Calculated properties

Compound	Space group	Case	Method	Remark	Result	experiment
cubic SrZrO3	Pm-3m	N at the O position, 16.7% N substitution	hybrid DFT (HSE06)	-	calculated largest energy gap near the Fermi level 2.314 eV; calculated energy gap between occupied and unoccupied states 0.000 eV; net spin magnetization integrated over the cell 1 μB; maximum site-projected spin moment 0.569 μB	-
TiPdZn2	P4/mmm	-	WC	-	D(E) averaged from about 0.2 eV below to about 0.2 eV above EF 0.804 states/eV per atom; Fermi-surface average of vF 3.430 10⁵ m/s	-
LaScTe(100) surface	P4/nmm	11.1 Å thin film	DFT (PBE)	-	D(E) averaged from about 0.2 eV below to about 0.2 eV above EF 1.149 states/eV per atom	-
BN	P-6m2	atomically thin sheet, 1-layer-thick film	rVV10	-	valence band maximum below the vacuum level 5.85 eV	-
Li4CaMgSi2	R3m	(11-20) surface, 6.7 Å film	DFT (PBEsol)	-	mean nearest-neighbour distance 2.620 Å; distance between the top and bottom atomic planes of the slab 5.994 Å; smallest interatomic separation 2.372 Å	-
GaSb	P3m1	-	DFT (r2SCAN)	-	lattice parameter a 4.321 Å; c-axis lattice parameter 7.129 Å	-
MgZnO2	P3m1	neutral Li interstitial, under +1.5% of biaxial strain in the (0001) plane, 36-atom cell, from the pure elements	DFT (PBEsol)	doubtful: it includes the strain energy of another functional's geometry	E_form 0.71 eV	-
fluorite-type CoSi2	Fm-3m	Ga substituting for Si, 1 in 16	DFT (PBE)	-	energy of substitution 0.73 eV	-
HfZrTiN3	P3m1	neutral Zr vacancy, 24-atom cell	DFT (PBE)	-	D(E) averaged from about 0.4 eV below to about 0.4 eV above EF 0.323 states/eV per atom	-
α-Si3N4	P31c	Al substituting for Si (site 1 of 2), 1 in 12	PBE0	doubtful	net spin magnetization integrated over the cell 0.000 μB; maximum site-projected spin moment 0.001 μB	-
Hf2ZrSi3O12	P1	-	revPBE	-	direction-averaged hole mass mh (harmonic mean) 2.442 m0	-
Al2O3	R-3	-	DFT (r2SCAN)	doubtful: it includes the strain energy of another functional's geometry	ΔEf -3.29 eV/atom	Al2O3 (phase not stated): formation enthalpy -1676 kJ/mol (298.15 K)
ordered Sc0.25In0.5Al0.25N	Pmmm	-	DFT (PBEsol)	-	highest Gamma-point phonon wavenumber of the calculated cell 624.8 cm-1	-
Ru3IrO8	C2/m	neutral O vacancy (site 3 of 3), 24-atom cell, μi = μi(pure element)	SevenNet-0 (machine-learned potential)	-	E_form 3.48 eV	-
zircon-type CaCrO4	-	neutral antisite Cr on the Ca sublattice, calculated in a cell of 36 atoms	r2SCAN0	-	calculated energy gap between occupied and unoccupied states 2.105 eV; net spin magnetization integrated over the cell 4 μB; maximum site-projected spin moment 2.849 μB	-
Li6Cl4IBr	Cmmm	-	r2SCAN+D3(BJ)	-	bulk modulus B0 32 GPa	-
c-BP(110) surface	-	11.2 Å thin film	PET-OMat-S (machine-learned potential)	-	specific surface energy 1.93 J m⁻²	-
Ta3N5(001) surface	Cmcm	10.2 Å thin film	WC	-	specific surface energy 1.94 J m⁻²	-
rock-salt ScN	Fm-3m	(001) surface, 9.0 Å film	LAK	-	valence band maximum below the vacuum level 3.79 eV	-
ordered BaHf0.5Zr0.5O3	P4/mmm	-	DFT (PBE)	-	calculated largest energy gap near the Fermi level 3.254 eV; calculated energy gap between occupied and unoccupied states 3.254 eV	-
ordered In0.25Ga0.25Al0.5N	P-42m	Sn at the Ga position, 1-in-4 doping, with +1% equibiaxial strain parallel to (001)	DFT (PBEsol)	-	energy of substitution 2.36 eV	-
HfSSe	P3m1	atomically thin sheet, 4 monolayers	hybrid DFT (HSE06)	-	calculated minimum vertical band gap 2.298 eV	-
NbSSe	R3m	atomically thin sheet, 2 monolayers	WC	-	D(E) averaged from about 0.2 eV below to about 0.2 eV above EF 0.893 states/eV per atom	-
ordered InP0.5As0.5(11-20) surface	R3m	4.2 Å thin film	DFT (r2SCAN)	-	electron affinity χ 3.49 eV	-